DFT results

At the HSE06 level, Cr on Ga's site in InGaZnO4 (P2/m) (Ga and Zn ordered in rows, charge +2, spin 1/2, about Cs symmetry, nucleus: In with 6 O at 2.14 to 2.40 Å, 3.61 Å from the atom with the most spin) (remark: the isotropic part lacks core polarization) shows a Fermi contact hyperfine parameter a of ¹¹⁵In of 14.9 MHz and an axial hyperfine parameter b for indium-115 (with A∥ = a + 2b) of 0.25 MHz.

According to HSE06, the Ru(In) defect in bixbyite indium oxide (Ia3̄) (charge +2, spin 3/2, on the In site with 6 O at a mean 2.18 Å, about S6 symmetry, nucleus: In with 6 O at 2.17 to 2.23 Å, 5.08 Å from the atom with the most spin, mean of 6 alike) (remark: the isotropic part lacks core polarization) has a Fermi contact hyperfine parameter a of ¹¹⁵In of -1.65 MHz and an axial hyperfine parameter b for indium-115 (with A∥ = a + 2b) of 0.10 MHz.